Calculated properties

When a Zr atom (in C6H18N3Zr; bonded to 3 N, and to 2 N of the surface) of the adsorbed product of the step N-Zr(NEtMe)3* + NH3 → N-Zr(NH2)(NEtMe)2* + HNEtMe (earlier: Zr(NEtMe)4 binds at N-H and loses NEtMe as HNEtMe) on β-Si3N4 (0001) facet functionalized with NH2 at 6.0/nm² and NH at 6.0/nm² (surface coverage 0.67 nm⁻²) is calculated with HSE06 ΔSCF on r2SCAN+rVV10 geometries (remark: not checked against measurements; the product may have lower forms; less sure for a transition metal in a compound), the core-level Zr 3d5/2 binding-energy shift (relative to Zr bonded to 4 N in gaseous Zr(NEtMe)4) is -1.00 eV.
When a surface Zr atom (bonded to 6 O and H; 1.6 Å below the adsorbate-free surface's top heavy atom; one of 2 alike) beside intact adsorbed SiH4 on hydroxylated monoclinic ZrO2(-111) surface (4.5 bridging OH/nm²) (surface coverage 0.75 nm⁻²) is calculated with r2SCAN ΔSCF on r2SCAN+rVV10 geometries (remark: its lab check passed, but had no case like this; a bond of the surface opens; less sure for a transition metal in a compound), the core-level Zr 3d5/2 binding-energy shift (relative to the substrate's own line) is -0.05 eV, the initial-state part of the Zr 3d5/2 shift (relative to the substrate's own line) is -0.10 eV and the final-state (screening) part of the Zr 3d5/2 shift (relative to the substrate's own line) is 0.05 eV.
When a Zr atom (bonded to 4 Cl, and to 2 F of the surface) of intact adsorbed ZrCl4 on F–Si(100)(2×1) with one Si–F bond per dimer atom (surface coverage 0.85 nm⁻²) is calculated with PBEsol ΔSCF on r2SCAN+rVV10 geometries (remark: not checked against measurements; at best metastable, as a reacted form is lower; less sure, as electrons probably drifted into a level that the hole pulls down; less sure for a transition metal in a compound), the core-level Zr 3d5/2 binding-energy shift (relative to Zr bonded to 4 Cl in gaseous ZrCl4) is -1.03 eV.